DFT results

PBEsol + Landauer transport predicts that the H impurity in a Σ7 [-111](321) symmetric tilt boundary of BCC W (interstitial, 2.66 solute atoms per nm²) (remark: the same calculation in r2SCAN missed its lab check on pure metals' clean boundaries; may not be converged) has an impurity-induced excess boundary resistance (resistance × area) of -0.020 fΩ m², an area-specific resistance of 1.09 fΩ m², a mean electron reflection probability of 49.8 % and a Landauer G/A of 0.4585 ×10¹⁵ S/m².
r²SCAN on HSE06 geometries predicts that La on Hf's site next to interstitial H in HfO2 in Pca21 (charge -1, spin 1/2, about C1 symmetry, nucleus: O with 1 H at 1.61 Å, 2 Hf at 2.03 to 2.09 Å and 1 La at 2.26 Å, 1.61 Å from the atom with the most spin) (remark: this charge is never the stable one; the electron may be partly the host's own) has a ¹⁷O quadrupolar coupling constant C_Q of -3.88 MHz and a spin-up minus spin-down electron count in the atom's Voronoi cell of 0.249 electrons.
LC-ωPBE-D3(BJ)/SMD//B3LYP-D4 predicts that the Si(NH2)2(OH)-N(SiH3)2 + NH4⁺/HF2⁻ reaction in water (Si–N cleavage, silicon nitride cluster model) (3 further explicit waters, etchant at 1 mol/L, its parts already together, associative path) (remark: this method missed its lab check; probably overstates the barrier, as another protonated group would leave first; another path, with a much lower barrier, may be taken instead; ωB97M-V's Si-N barriers are far below those from measured etch rates) has an overall free-energy barrier ΔG‡ (25 °C, largest climb from the reactants or any earlier minimum) of 81.4 kJ mol⁻¹ and a log10 of the per-bond transition state theory rate in s⁻¹ at 25 °C with 1 M preformed etchant complex of -1.5.
HSE06 predicts that near-interface Ti_Si in SiO2/4H-SiC (polar faces) (1.3 Å into the 4H-SiC from interface 2, the C face, (000-1), of 4H-SiC against SiO2, at a site bonded to 4 C) (remark: one site in one model) has an effective U for charge state 0 of 2.85 eV.